Simulation summary

PBE0@PBE run on GaLiS₂, thin (112̄0)-oriented layer, film thickness ~8 Å, plane indexed on the ordered lattice, O replacing the outermost S atoms finished: electron affinity (EA) = 2.79 eV
DFT (LDA) run on AlGa₂As₂Sb (No. 8), (010) slab, 4.2 Å slab finished: electron affinity (EA) = 3.83 eV